tetragonal Li₃TlI₄ (I4̄2m, No. 121)
functional: DFT (PBE)
heat of formation: -1.06 eV per atom

monoclinic SbSeOF₇ (Cm, No. 8)
functional: r2SCAN meta-GGA
heat of formation: -2.06 eV per atom

orthorhombic BaTa₂Se₄ (Pmm2, No. 25), non-spin-polarized
functional: r2SCAN meta-GGA
heat of formation: -1.30 eV per atom

cubic AuCdSn (F4̄3m, No. 216)
functional: DFT (PBEsol)
heat of formation: -0.20 eV per atom

Zr3Ta2Os2Ir3 (Immm)
functional: DFT (PBE)
heat of formation: -0.60 eV per atom

monoclinic MgAl₂S₄ (Pc, No. 7)
functional: r2SCAN meta-GGA
heat of formation: -1.39 eV per atom

CsVF6 (R-3)
functional: r2SCAN meta-GGA
heat of formation: -3.11 eV per atom

orthorhombic ZnMnO₂ (Pmn2₁, No. 31)
functional: r²SCAN+U
heat of formation: -1.83 eV per atom